Computed values

With r²SCAN, we obtain for the (001) surface of Hg2Ge2AsP3 (space group C2) (ending in As over Hg and, on the other side, ending in Hg over P) a mean surface energy of 0.64 J/m² and a mean tensile surface stress averaged over directions of 1.5 N/m.

Calculations on the (02-21) facet of barium calcium palladium oxide Ba3CaPdO6 (space group R-3c, #167) (outermost layer O, subsurface O and Ba, from the bulk band edges) with HSE06 yield an ionization potential of 5.21 eV.